First-principles data

## gas-phase dissociation C6H5Br⁺ → Ph + Br⁺, parent molecule: bromobenzene
ωB97M-V//ωB97X-D3(BJ) results
remark: not checked against measurements
0 K dissociation energy: 6.34 eV

## amorphous ternary oxide containing indium and zinc in a mole ratio of 1 to 3, In atom (bonded to 6 O at 2.12 to 2.30 Å) (the higher in coupling of 2 such), quenched structure 3, no defects
LAK on r²SCAN geometries results
remark: such values missed their lab check, which had only other elements; a learned potential made the glass
C_Q (e²qQ/h) of ¹¹⁵In: 157 MHz

## tantalum disilicide [P6₂22, #180], off-center substitutional H at the Si site
PBEsol + defect scattering theory results
remark: not checked against measurements; another form has nearly the same energy
orientationally averaged specific residual resistivity (dilute limit): 34.6 μΩ cm per at.%

## H interstitial in 2:1:1 (In:Ga:Zn) amorphous In-Ga-Zn oxide, mean value over samples
HSE06 (relaxed in HSE06) + transition-state theory with r²SCAN prefactors results
remark: a learned potential made the glass; the activation energy is too high, to judge by measurements
diffusion activation energy of the defect (charge state +1, 100–400 °C): 1.28 eV

## reaction tmm* → CH2C(CH)CH2* + H* on Al-terminated RuAl(100), tmm: trimethylenemethane
r²SCAN+rVV10//rev-vdW-DF2 results
remark: the same calculation in rev-vdW-DF2 missed its lab check
forward activation barrier from the adsorbed reactant: 1.58 eV

## reaction GaCl₂(OH)(g) + e⁻ → GaCl₂(g) + OH⁻(g)
ωB97M-V//ωB97X-D3(BJ) results
remark: not checked against measurements
thermochemical threshold at 0 K: 2.48 eV

## MoF dissociation step (MoF(a) → Mo(a) + F(a)) on Mo(110) with an existing carbon adlayer of 8.9 atoms/nm², lateral cell area: 1.12 nm²
harmonic transition-state theory on rev-vdW-DF2 results
remark: this method missed its lab check on clean surfaces' barriers; the surface itself rearranges; the layer rearranges into a lower form than its reference; the layer has a lower arrangement that the search missed; the barrier may be too high, as the path starts above the reactants' lowest state; the layer rearranges into a higher form than its reference, and a lower one may exist; may include a further rebuilding of the surface; the barrier may be too low, as DFT didn't follow the whole path
log₁₀(k_−1/s⁻¹), reverse step, per site with θ = 1 for each reacting adsorbate, T = 300 °C: 2.0

## silver lead oxide (Ag₅Pb₂O₆) [P3̄1m, #162], structure optimized with r2SCAN
r²SCAN with spin–orbit coupling results
(ρ₀λ)_a, constant mean free path: 42.0 ×10⁻¹⁶ Ω m²
resistivity–mean free path product for transport along c, constant-λ approximation: 79.0 ×10⁻¹⁶ Ω m²
ρ0λ from the directionally averaged conductivity in the constant-mean-free-path approximation: 49.8 ×10⁻¹⁶ Ω m²

## first intermediate in the aqueous cleavage of the Si-Si bond of SiH3-SiH3 (a cluster model of silicon) by OH⁻ with N(CH3)4⁺, 3 further explicit waters, etchant at 1 mol/L, its parts already together, associative path; at this point: adduct
B3LYP-D4/C-PCM results
Si(central)–Si(leaving) bond length: 2.354 Å
length of the new Si-O bond: 1.908 Å
new bond–leaving group bond angle: 95 °

## hexacoordinate site on the (011̄2) face of GaF₃, reaction Ga* + F* + Hacac(g) → Ga(acac)* + HF(g) at a top Ga atom (originally bonded to 6 F), A = 2.01 nm² per surface cell
r²SCAN+rVV10 results
remark: not checked against measurements
reaction energy for uptake of the ligand: -1.24 eV

## clean W(110) compared with amorphous SiO₂ with an OH density of 4.1 nm⁻², initial uptake of dichlorobis(cyclopentadienyl)hafnium with no inhibitor, partial pressure of the precursor: 10 Pa
transition-state theory on optB88-vdW//r²SCAN+rVV10 (no better than guessing on published processes) results
remark: r2SCAN+rVV10 missed its lab check on sticking probabilities; first steps on ideal surfaces, not a film's selectivity; one patch of a glass that a learned potential made; the reference surface relaxed to a lower form; the slab has a lower form; this approach missed its lab check on selectivity; uptake on SiO2 may be too low; uptake on W(110) may be too high
base-10 logarithm of the uptake rate on W(110) relative to SiO₂ at 250 °C: 2.2
base-10 logarithm of the uptake rate on W(110) relative to SiO₂ at 350 °C: 3.0

## adsorbed HF on the distorted bare c-TaN(100) surface, coverage 0.65 per nm², reacted: split into F (on Ta) and H (on Ta), 1 F-H bond opened
r²SCAN+rVV10 results
remark: the thin slab distorts; the surface is metastable, as it has a lower form
shortest F(adsorbate)-Ta(surface) bond length: 1.90 Å
shortest H(adsorbate)-Ta(surface) bond length: 1.78 Å